At the PBE+D4 level, CaS2 (I4/mmm) shows a conduction-band effective mass of 0.70 mₑ.
According to GGA-PBE, WNiSi (Amm2) has a DOS within ~0.4 eV of E$_{F}$ of 0.609 states/eV per atom.
According to HSEsol, Pb$_{3}$Zr$_{2}$TiO$_{9}$ (Pm) (+2% biaxial strain in the (001) plane, other dimensions held) has a calculated E$_{gap}$ of 3.75 eV.
At the PBE+D3 level, BaC$_{2}$ (P6/mmm) shows an E$_{f}$ of 1.24 eV atom⁻¹. In the lab, BaC2 (I4/mmm) shows a formation enthalpy of -17.7 kcal/mol (298 K).
At the GGA-PBEsol level, AuIn3As2Se2 (P-4m2) shows a calculated density of 6.361 g/cm^3, a mean nearest-neighbour distance of 2.608 Å, a lattice parameter a of 4.292 Å, a lattice parameter c of 12.03 Å and an average distance from the Au site to its 4 nearest neighbors of 2.575 Å.
At the GFN1-xTB (tight binding) level, an isolated sheet of WSSe (+1.6% biaxial strain in its plane) shows a directionally averaged hole effective mass (harmonic mean) of 1.150 mₑ, a strain energy of 6.189 meV per atom and a mean normal membrane stress (tension positive) of 1.967 N/m.
At the PET-OMAD-S (machine-learned potential) level, beta-Ga$_{2}$O$_{3}$ (+2% biaxial strain in the (100) plane, other dimensions held) shows a strain energy of 9.726 meV per atom and an average in-plane stress (tensile positive) of 7.016 GPa.
According to r²SCAN, Co$_{3}$NiSi$_{8}$ (Cmmm) has a calculated E$_{gap}$ of 0.00 eV.
According to PET-OMat-S (machine-learned potential), W4N3 (I4/mmm) has a mean atomic volume of 11.2 A^3/atom.
At the rev-vdW-DF2 level, W3VS5Se3 (P3m1) (+1% biaxial strain in the (0001) plane) shows a perpendicular strain ε$_{⊥}$ along the (0001) normal of -0.433 %.
At the DFT-LDA level, 27R-SiC shows a conduction-band effective mass of 0.38 mₑ. In the lab, SiC (α, P63mc) shows an electron mass of 0.6 m_e (averaged effective mass).
According to HSEsol, Pb2ZrTiO6 (Imm2) has a calculated direct band gap of 4.216 eV.
According to TPSS, VNiF (R3m) (-2.25% biaxial strain in the (0001) plane, other dimensions held) has a DOS within ~0.2 eV of E$_{F}$ of 0.868 states/eV per atom and a mean Fermi speed of 2.964 10⁵ m/s.
According to rev-vdW-DF2, ordered WS$_{0.75}$SeTe$_{0.25}$ (Cm) (+0.8% uniaxial strain along [010]) has a directionally averaged hole effective mass (harmonic mean) of 0.907 mₑ, a strain energy of 0.714 meV per atom and an axial stress under uniaxial loading (tensile positive) of 1.470 GPa.
According to SevenNet-l3i5 (machine-learned potential), Mn$_{2}$FeCo (Pmmm) (remark: doubtful: it relaxed to a cell whose proportions differ from the given one's by over 8%) has a mean atomic volume of 10.6 A^3/atom.
According to vdW-DF-cx, SnSiO4 (P2) (-1.2% biaxial strain in the (100) plane) has a conduction-band effective mass of 0.46 mₑ.
At the DFT-LDA level, Ti$_{6}$AlSiC$_{4}$ (P$\bar{6}$m2) (+2% biaxial strain in the (0001) plane) shows a DOS within ~0.4 eV of E$_{F}$ of 0.312 states/eV per atom.
At the PBE+D3(BJ) level, SbGaNP (Pm) (+0.75% uniaxial strain along [001]) shows a DOS within ~0.2 eV of E$_{F}$ of 0.109 states/eV per atom.
According to BLYP+D3, 2H beta-GaSe (at 1.5 GPa) (remark: doubtful: the gap is so narrow that the bands may be inverted) has a conduction-band effective mass of 0.06 mₑ. When GaSe (hexagonal, P63/mmc) at ambient pressure is measured, the electron mass is 1.6 m_e (along c).
According to vdW-DF-cx, TiSn3S3Se5 (P3m1) (+1% biaxial strain in the (0001) plane, other dimensions held) (remark: doubtful: the gap is so narrow that the bands may be inverted) has a conduction-band effective mass of 0.74 mₑ.
At the PET-OMat-S (machine-learned potential) level, MgTe (P63mc) (+3% uniaxial strain along [11-20], other dimensions held) shows a strain energy of 4.552 meV per atom and an axial stress under uniaxial loading (tensile positive) of 1.444 GPa.
According to GGA-PBE, TiNbCAs (R3m) has a mean atomic volume of 14.1 A^3/atom.
According to GGA-PBEsol, VCrSe$_{2}$ (C2/m) (+2% biaxial strain in the (001) plane, other dimensions held) has a DOS within ~0.4 eV of E$_{F}$ of 0.676 states/eV per atom and a maximum atom-resolved spin moment of 3.731 μB.
According to MACE-MPA-0 (machine-learned potential), B6Sb (R-3m) has an E$_{f}$ of 0.09 eV atom⁻¹.